Computed values

We ran HSE06-D3(BJ)//r2SCAN+rVV10 on the reaction N-H* + Ru(EtCp)(dmpd) → N-Ru(dmpd)* + EtCpH (Ru(EtCp)(dmpd) = (2,4-dimethylpentadienyl)(ethylcyclopentadienyl)ruthenium) at a full inhibitor layer of butanal (bound by butanal → C4H8O*; 0.9 per nm²) on amorphous Si3N4 with 4.3 NH2 and 4.3 NH per nm² (1.16 nm² cell) (remark: not checked against measurements; its edge-sharing tetrahedra may be unusually reactive; one patch of a glass that a learned potential made; the slab has a lower form) and found that its transition-state energy (relative to the separated reactants) is 1.17 eV, its shift of the transition-state energy by the inhibitor (inhibited less uninhibited surface, each at its best site) is -0.03 eV, its reaction energy (from the separated reactants to the adsorbed products) is 0.54 eV and its reaction energy (from the separated reactants to the separated products) is 1.90 eV.
We ran transition-state theory on r2SCAN+rVV10 on the reaction C2H5O* → C2H5* + O* at a full inhibitor layer of ethanol (bound by EtOH → C2H5O* + ½ H2; 4.7 per nm²) on bare copper(111) (in-plane cell area 1.48 nm²) (remark: this method missed its lab check on layers' densities and losses; the product can fall back, so it assumes a further step that takes 1 s; the products may lie far above their lowest places; with estimated vibrations) and found that its log10 of the net rate per site in s⁻¹, ignoring competing reactions (150 °C) is -8.9, its log10 of the net rate per site in s⁻¹, ignoring competing reactions (250 °C) is -7.1, its log10 of the net rate per site in s⁻¹, ignoring competing reactions (350 °C) is -5.9 and its log10 of the net rate per site in s⁻¹, ignoring competing reactions (450 °C) is -5.1.
When the gas-phase dissociative electron attachment e⁻ + InCpCl2 → InCl2 + Cp⁻ is calculated with ωB97M-V//ωB97X-D3(BJ) (remark: not checked against measurements), the thermochemical threshold energy at 0 K is 0.41 eV.
When an In atom (bonded to 4 O; 2.50 Å from the defect) at interstitial H (charge -1; as H on metal; nearest metals Zn at 1.6 Å, In at 2.5 Å, Zn at 2.7 Å, Zn at 3.0 Å and In at 3.1 Å) in amorphous InGaZnO4 of low density (4.75 g/cm³) is calculated with HSE06 on r2SCAN geometries (remark: such values missed their lab check, which had only other elements; a learned potential made the glass; usually not the lowest form at this charge; includes a lasting rearrangement of the glass), the quadrupole coupling C_Q of ¹¹⁵In is -377 MHz.
We ran r2SCAN on r2SCAN+rVV10 geometries on a surface Ru atom (bonded to 2 H and 9 Ru; level with the adsorbate-free surface's top heavy atom; one of 3 alike) beside reacted ZrCp(NMe2)3 (turned into C11H24N3Zr (with H from the slab, with no bond to the surface)) on Ru(0001) surface with a monolayer of hydrogen adsorbed at fcc hollow sites (0.99 nm⁻² coverage) (remark: other products may be lower) and found that its Bader charge of Ru (ground state) is 0.08 e and its Bader charge of Ru (with the core hole, counting its charge) is -0.22 e.
We ran LC-ωPBE-D3(BJ)/SMD//B3LYP-D4 on the aqueous cleavage of the Hf-O bond of Hf(OH)2F-OHf(OH)3 (a cluster model of HfO2) by HCl (3 further explicit waters, etchant at 1 mol/L, its parts already together, a path on which the metal first binds the new group) (remark: this method missed its lab check; the metal has fewer neighbors than in many solids, so may react far more easily than its film; the metal may hold too few waters; ωB97M-V's barriers on metals are below measured ones; forms with a further bridge, which can be much lower, were left out) and found that its Gibbs energy barrier at 25 °C (largest rise from the reactants or any minimum reached first) is 56.5 kJ/mol and its log10 of the Eyring rate per bond in s⁻¹ (25 °C, 1 mol/L of preassociated etchant) is 2.9.
When a vacancy of Ga next to a vacancy of N in wurtzite GaN (P63mc) (charge -1, spin 1/2, about C1 symmetry, nucleus: Ga with 4 N at 1.95 Å, 3.49 Å from the atom with the most spin) is calculated with r2SCAN on HSE06 geometries (remark: the isotropic part lacks core polarization; in a test radical the isotropic part was over 25% off the all-electron value), the isotropic ⁶⁹Ga hyperfine coupling a is -8.82 MHz and the axial ⁶⁹Ga hyperfine coupling b (A∥ = a + 2b) is 0.50 MHz.
When the reaction Ru(acac)2(CO)2 → Ru(acac)2(CO)* + CO (Ru(acac)2(CO)2 = bis(acetylacetonato)dicarbonylruthenium) at a full inhibitor layer of (dimethylamino)trimethylsilane (bound by SiMe3(NMe2) + H* → SiC3H9* + C2H7N; 0.7 per nm²) on model SiOCH: methylated a-SiO2, 2.8 Si-CH3 nm⁻², 1.4 OH nm⁻² (1.45 nm² periodic slab, gas held at 10 Pa) is calculated with transition-state theory on r2SCAN+rVV10 (remark: not checked against measurements; one patch of a glass that a learned potential made; the slab may have a lower form; with estimated vibrations), the log10 of the prefactor of the reaction from the adsorbed state in s⁻¹ (250 °C) is 11.7 and the log10 of the rate constant of the reaction from the adsorbed state in s⁻¹ (250 °C) is -9.5.